Calculated properties

Na2CaPbBr6 (space group R3)
functional: r²SCAN+rVV10 shifted to the HSE06 gap
direct absorption onset at α = 1 μm⁻¹: 4.84 eV
calculated absorption edge offset above E_g: 0.02 eV
direct absorption onset at α = 10 μm⁻¹: 4.97 eV
α_dir(589 nm): 0.00 per μm
ideal solar conversion efficiency of a 0.5 micron thick PV cell without phonon-assisted absorption: 0.0 %

YbCrF₆ (space group R3̄)
functional: r²SCAN+U shifted to the HSE06 gap
direct absorption onset at α = 1 μm⁻¹: 4.69 eV
calculated absorption edge offset above E_g: 0.03 eV
direct absorption onset at α = 10 μm⁻¹: 4.70 eV
α_dir(589 nm): 0.00 per μm
ideal solar conversion efficiency of a 0.5 micron thick PV cell without phonon-assisted absorption: 0.0 %